Q: What does GFN1-xTB (tight binding) give for Ga6AlP2As5 (R3m) (-1% uniaxial strain along [0001])?
A: The average volume per atom is 23.1 Å³ per atom.

Q: What does DFT (LDA) give for NiSc (Pm-3m) (+3% biaxial strain in the (001) plane, other dimensions held) (remark: doubtful: the k-mesh, or the interpolation on it, may be too coarse)?
A: The electronic DOS in a window of about ±0.2 eV centered on the Fermi energy is 0.661 states/eV per atom.

Q: What does DFT (PBEsol) give for ScGa2AlO6 (R3) (+2.4% uniaxial strain along [0001], other dimensions held)?
A: The mh* (harmonic average over directions) is 2.089 m0, the E(ε) − E(0) is 5.088 meV per atom and the applied uniaxial stress (σ > 0 for tension) is 7.301 GPa.

Q: What does PET-MAD-S 1.6 (machine-learned potential) give for Pt2IrNiSi4 (Pm) (+1.5% uniaxial strain along [001])?
A: The average volume per atom is 14.2 Å³ per atom.

Q: What does HSEsol give for a 2D sheet of TiS2 (titanium disulphide)?
A: The valence band maximum below the vacuum level is 6.03 eV.

Task: estimate the DFT (PBE) result for Sc2Sn2O7 (Fd-3m) (remark: doubtful: it includes the strain energy of another functional's geometry).
Answer: formation energy -2.33 eV/atom

Q: What does MACE-MPA-0 (machine-learned potential) give for GeZr2SiO8 (Cmmm) (Cmm2 order with 80% unlike pairs)?
A: The average volume per atom is 11.0 Å³ per atom.

Q: What does MEAM (force field) give for Fe2CoNi (P4/mmm) (+1% biaxial strain in the (001) plane)?
A: The average volume per atom is 11.6 Å³ per atom.